r2SCAN+rVV10 predicts that amorphous La53Zr40Ge7 oxide (remark: a learned potential made the glass; this method failed its lab check; its conductivities tend to be low) has a Allen-Feldman thermal conductivity at 300 K of 0.769 W/(m K) and a thermal diffusivity at 300 K of 0.340 mm²/s.
r2SCAN+rVV10 predicts that amorphous Ge8P7Se54S31 (remark: a learned potential made the glass; this method failed its lab check; its conductivities tend to be low) has a Allen-Feldman thermal conductivity at 300 K of 0.126 W/(m K) and a thermal diffusivity at 300 K of 0.0987 mm²/s.
r2SCAN+rVV10 predicts that amorphous La64Hf30Zr6 oxide (remark: a learned potential made the glass; this method failed its lab check; its conductivities tend to be low) has a Allen-Feldman thermal conductivity at 300 K of 0.762 W/(m K) and a thermal diffusivity at 300 K of 0.340 mm²/s.
r2SCAN+rVV10 gives melt-quenched amorphous SiO₂-La₂O₃-BaO-K₂O (molar ratio 82:6:8.7:3.3) (remark: a learned potential made the glass; this method failed its lab check; its conductivities tend to be low) a Allen-Feldman thermal conductivity at 300 K of 0.682 W/(m K) and a thermal diffusivity at 300 K of 0.381 mm²/s.
r2SCAN+rVV10 gives melt-quenched amorphous SiO₂-La₂O₃-TiO₂-ZrO₂ (molar ratio 71.4:9.9:12.1:6.6) (remark: a learned potential made the glass; this method failed its lab check; its conductivities tend to be low) a Allen-Feldman thermal conductivity at 300 K of 0.705 W/(m K) and a thermal diffusivity at 300 K of 0.370 mm²/s.
r2SCAN+rVV10 predicts that amorphous La53Al29Sr18 oxynitride with 16% N (remark: a learned potential made the glass; this method failed its lab check; its conductivities tend to be low) has a Allen-Feldman thermal conductivity at 300 K of 0.694 W/(m K) and a thermal diffusivity at 300 K of 0.343 mm²/s.
r2SCAN+rVV10 predicts that amorphous Bi61Al32Ta7 oxide (remark: a learned potential made the glass; this method failed its lab check; its conductivities tend to be low) has a Allen-Feldman thermal conductivity at 300 K of 0.550 W/(m K) and a thermal diffusivity at 300 K of 0.266 mm²/s.
r2SCAN+rVV10 predicts that melt-quenched amorphous In₀.₅₈Sn₀.₄₂O₁.₇₁ (remark: a learned potential made the glass; this method failed its lab check; its conductivities tend to be low) has a Allen-Feldman thermal conductivity at 300 K of 0.793 W/(m K) and a thermal diffusivity at 300 K of 0.321 mm²/s.
r2SCAN+rVV10 gives amorphous Pb50Te50 oxide (remark: a learned potential made the glass; this method failed its lab check; its conductivities tend to be low) a Allen-Feldman thermal conductivity at 300 K of 0.364 W/(m K) and a thermal diffusivity at 300 K of 0.193 mm²/s.
r2SCAN+rVV10 gives melt-quenched amorphous Te₃₈Se₃₅Si₁₅Ge₁₂ (remark: a learned potential made the glass; this method failed its lab check; its conductivities tend to be low) a Allen-Feldman thermal conductivity at 300 K of 0.125 W/(m K) and a thermal diffusivity at 300 K of 0.108 mm²/s.
r2SCAN+rVV10 predicts that melt-quenched amorphous Al₀.₈₃Hf₀.₁₇O₀.₇₄N₀.₅₆ (remark: a learned potential made the glass; this method failed its lab check; its conductivities tend to be low) has a Allen-Feldman thermal conductivity at 300 K of 1.10 W/(m K) and a thermal diffusivity at 300 K of 0.462 mm²/s.
r2SCAN+rVV10 gives melt-quenched amorphous Sn₀.₅₈Zn₀.₂₃In₀.₁₉O₁.₆₇₅ (remark: a learned potential made the glass; this method failed its lab check; its conductivities tend to be low) a Allen-Feldman thermal conductivity at 300 K of 0.789 W/(m K) and a thermal diffusivity at 300 K of 0.316 mm²/s.